Calculated properties

CuAgInSn(11-20) surface (No. 156), 4.3 Å thick film / DFT-PBEsol / D(E) averaged from about 0.2 eV below to about 0.2 eV above E_F 0.722 states/eV per atom
TiSi, (010) thin film, ca. 13 Å thick, outermost titanium exchanged for hafnium / DFT-PBE / D(E) averaged from about 0.2 eV below to about 0.2 eV above E_F 0.618 states/eV per atom